Simulation summary

non-spin-polarized r2SCAN+rVV10//rev-vdW-DF2 run on reaction Al(CH3CH(CH3)O)(CH3)2* → Al(CH3)2* + CH3CH(CH3)O* on γ-TiAl(110) (remark: the same calculation in rev-vdW-DF2 missed its lab check; these minima needn't be the lowest) finished: forward barrier from the local minimum just before the transition state = 0.842 eV, reverse barrier from the local minimum just after the transition state = 0.536 eV
non-spin-polarized r2SCAN+rVV10//rev-vdW-DF2 run on CH2NH2 dissociation into CH2NH and H on CoSi(100) (remark: the same calculation in rev-vdW-DF2 missed its lab check; these minima needn't be the lowest) finished: forward barrier from the local minimum just before the transition state = 1.018 eV, reverse barrier from the local minimum just after the transition state = 0.754 eV
non-spin-polarized r2SCAN+rVV10//rev-vdW-DF2 in VASP run on reaction RuH2(PF3)* → RuH(PF3)* + H* on CsCl-type RuSi(110) (remark: the same calculation in rev-vdW-DF2 missed its lab check; these minima needn't be the lowest) finished: forward barrier from the local minimum just before the transition state = -0.008 eV, reverse barrier from the local minimum just after the transition state = 0.283 eV
non-spin-polarized r2SCAN+rVV10//rev-vdW-DF2 run on CH3C(CH)CH2* + O* → CH3C(CH)CH* + OH* on W(110) (remark: the same calculation in rev-vdW-DF2 missed its lab check; these minima needn't be the lowest) finished: forward barrier from the local minimum just before the transition state = 1.001 eV, reverse barrier from the local minimum just after the transition state = 0.391 eV
non-spin-polarized r2SCAN+rVV10//rev-vdW-DF2 in VASP run on reaction cyclo[CCCHCHCH]* → cyclo[CCCCHCH]* + H* on RuAl(100) (remark: the same calculation in rev-vdW-DF2 missed its lab check; these minima needn't be the lowest) finished: forward barrier from the local minimum just before the transition state = 1.457 eV, reverse barrier from the local minimum just after the transition state = 0.520 eV
non-spin-polarized r2SCAN+rVV10//rev-vdW-DF2 in VASP run on scission of surface-bound CNH into surface-bound NH and a carbon adatom on Rh(111) (remark: the same calculation in rev-vdW-DF2 missed its lab check; these minima needn't be the lowest) finished: forward barrier from the local minimum just before the transition state = 1.367 eV, reverse barrier from the local minimum just after the transition state = 0.320 eV
non-spin-polarized r2SCAN+rVV10//rev-vdW-DF2 in VASP run on the reaction TaI* → Ta* + I* on TaSi2(10-12) (remark: the same calculation in rev-vdW-DF2 missed its lab check; these minima needn't be the lowest) finished: forward barrier from the local minimum just before the transition state = 0.944 eV, reverse barrier from the local minimum just after the transition state = 0.066 eV
non-spin-polarized r2SCAN+rVV10//rev-vdW-DF2 run on CH2CHCH2* + O* → CH2CCH2* + OH* on Cu(111) (remark: the same calculation in rev-vdW-DF2 missed its lab check; these minima needn't be the lowest) finished: forward barrier from the local minimum just before the transition state = 1.218 eV, reverse barrier from the local minimum just after the transition state = 0.596 eV
non-spin-polarized r2SCAN+rVV10//rev-vdW-DF2 run on the reaction Al(CH3)F2* → Al(CH3)F* + F* on IrAl(110) (remark: the same calculation in rev-vdW-DF2 missed its lab check; these minima needn't be the lowest) finished: forward barrier from the local minimum just before the transition state = 0.784 eV, reverse barrier from the local minimum just after the transition state = 0.028 eV
non-spin-polarized r2SCAN+rVV10//rev-vdW-DF2 in VASP run on SiBrI3 dissociation into SiBrI2 and I on HfSi(210) (remark: the same calculation in rev-vdW-DF2 missed its lab check; these minima needn't be the lowest) finished: forward barrier from the local minimum just before the transition state = 0.062 eV, reverse barrier from the local minimum just after the transition state = 0.041 eV
non-spin-polarized r2SCAN+rVV10//rev-vdW-DF2 in VASP run on the reaction Al(CH3CH(CH3)O)(N(CH3)2)* → Al(CH3CH(CH3)O)* + N(CH3)2* on Al3Ti(110) (remark: the same calculation in rev-vdW-DF2 missed its lab check; these minima needn't be the lowest) finished: forward barrier from the local minimum just before the transition state = 1.128 eV, reverse barrier from the local minimum just after the transition state = 0.611 eV
non-spin-polarized r2SCAN+rVV10//rev-vdW-DF2 in VASP run on reaction SiN* → N* + Si* on NiSi(111) (remark: the same calculation in rev-vdW-DF2 missed its lab check; these minima needn't be the lowest) finished: forward barrier from the local minimum just before the transition state = 0.893 eV, reverse barrier from the local minimum just after the transition state = 1.530 eV
non-spin-polarized r2SCAN+rVV10//rev-vdW-DF2 run on elementary step CHCH2CH2C* + * → CCH2CH2C* + H* on Ir(111) (remark: the same calculation in rev-vdW-DF2 missed its lab check; these minima needn't be the lowest) finished: forward barrier from the local minimum just before the transition state = -0.040 eV, reverse barrier from the local minimum just after the transition state = 0.643 eV
non-spin-polarized r2SCAN+rVV10//rev-vdW-DF2 run on surface reaction CCHOH_ads → CHC_ads + OH_ads over Ru(0001) (remark: the same calculation in rev-vdW-DF2 missed its lab check; these minima needn't be the lowest) finished: forward barrier from the local minimum just before the transition state = 0.634 eV, reverse barrier from the local minimum just after the transition state = 1.329 eV
non-spin-polarized r2SCAN+rVV10//rev-vdW-DF2 run on formation of CH3* and SiH2* from SiH2CH3* on TiSi(210) (remark: the same calculation in rev-vdW-DF2 missed its lab check; these minima needn't be the lowest) finished: forward barrier from the local minimum just before the transition state = 1.023 eV, reverse barrier from the local minimum just after the transition state = 0.317 eV
non-spin-polarized r2SCAN+rVV10//rev-vdW-DF2 in VASP run on reaction CH3N(CH3)CHCHN(CH3)CH3* → CH3N(CH2)CHCHN(CH3)CH3* + H* on δ-Ni2Si(100) (remark: the same calculation in rev-vdW-DF2 missed its lab check; these minima needn't be the lowest) finished: forward barrier from the local minimum just before the transition state = 0.455 eV, reverse barrier from the local minimum just after the transition state = 0.519 eV
non-spin-polarized r2SCAN+rVV10//rev-vdW-DF2 in VASP run on the reaction MoO2Cl* → MoO2* + Cl* on Mo3Si(110) (remark: the same calculation in rev-vdW-DF2 missed its lab check; these minima needn't be the lowest) finished: forward barrier from the local minimum just before the transition state = 0.437 eV, reverse barrier from the local minimum just after the transition state = 0.281 eV
non-spin-polarized r2SCAN+rVV10//rev-vdW-DF2 in VASP run on the reaction CH2CCHCCH2* → CH2CCHCCH* + H* on Mo(111) (remark: the same calculation in rev-vdW-DF2 missed its lab check; these minima needn't be the lowest) finished: forward barrier from the local minimum just before the transition state = 0.121 eV, reverse barrier from the local minimum just after the transition state = 0.297 eV
non-spin-polarized r2SCAN+rVV10//rev-vdW-DF2 run on the reaction Ni(cyclo[C(CHCH3)CHCHCHCH])* → Ni* + cyclo[C(CHCH3)CHCHCHCH]* on NiSi2(111) (remark: the same calculation in rev-vdW-DF2 missed its lab check; these minima needn't be the lowest) finished: forward barrier from the local minimum just before the transition state = 0.060 eV, reverse barrier from the local minimum just after the transition state = 0.143 eV
non-spin-polarized r2SCAN+rVV10//rev-vdW-DF2 run on reaction HCl* → Cl* + H* on hexagonal MoSi2(10-11) (remark: the same calculation in rev-vdW-DF2 missed its lab check; these minima needn't be the lowest) finished: forward barrier from the local minimum just before the transition state = 0.203 eV, reverse barrier from the local minimum just after the transition state = 1.573 eV
non-spin-polarized r2SCAN+rVV10//rev-vdW-DF2 run on the reaction Al(N(CH3)2)F2* → AlF2* + N(CH3)2* on NiAl(110) (remark: the same calculation in rev-vdW-DF2 missed its lab check; these minima needn't be the lowest) finished: forward barrier from the local minimum just before the transition state = 0.430 eV, reverse barrier from the local minimum just after the transition state = 0.026 eV
non-spin-polarized r2SCAN+rVV10//rev-vdW-DF2 in VASP run on reaction cyclo[CH(SiCl2)CHCHCHCH]* → (Cp)* + SiCl2* on ZrSi2(021) (remark: the same calculation in rev-vdW-DF2 missed its lab check; these minima needn't be the lowest) finished: forward barrier from the local minimum just before the transition state = 0.006 eV, reverse barrier from the local minimum just after the transition state = 0.298 eV
non-spin-polarized r2SCAN+rVV10//rev-vdW-DF2 in VASP run on reaction CH3CH2CH2CH2* → CH3CH2CH2CH* + H* on tetragonal WSi2(112) (remark: the same calculation in rev-vdW-DF2 missed its lab check; these minima needn't be the lowest) finished: forward barrier from the local minimum just before the transition state = 1.443 eV, reverse barrier from the local minimum just after the transition state = 0.108 eV
non-spin-polarized r2SCAN+rVV10//rev-vdW-DF2 in VASP run on CNH dissociation into CN and H on TiN(100) (remark: the same calculation in rev-vdW-DF2 missed its lab check; these minima needn't be the lowest) finished: forward barrier from the local minimum just before the transition state = -0.007 eV, reverse barrier from the local minimum just after the transition state = 0.678 eV
non-spin-polarized r2SCAN+rVV10//rev-vdW-DF2 in VASP run on reaction Al(CH3CH(CH2)CH3)Cl* → Al(CH3CH(CH2)CH3)* + Cl* on Al3Sc(111) (remark: the same calculation in rev-vdW-DF2 missed its lab check; these minima needn't be the lowest) finished: forward barrier from the local minimum just before the transition state = 0.171 eV, reverse barrier from the local minimum just after the transition state = 0.028 eV
non-spin-polarized r2SCAN+rVV10//rev-vdW-DF2 run on reaction CH* → C* + H* on C54-TiSi2(131) (remark: the same calculation in rev-vdW-DF2 missed its lab check; these minima needn't be the lowest) finished: forward barrier from the local minimum just before the transition state = 1.538 eV, reverse barrier from the local minimum just after the transition state = 0.540 eV